DFT results

HfTiSnO6 (space group Pna21) | r²SCAN | static k value 24.8
Ca3Al2Si3O12 (space group Ia-3d) | HSE | calculated bandgap energy 7.07 eV
lithium aluminum telluride (space group I-42d) | r2SCAN+rVV10 | volumetric mass density 4.05 g/cm3 | formation energy with respect to competing phases -56 meV per atom | cohesive energy (E_coh) 3.42 eV/atom
MgSnAsP (space group I212121) | DD-r2SCANH with spin-orbit coupling | DD-r²SCANH Eg(min. direct) − Eg(fundamental) 0.00 eV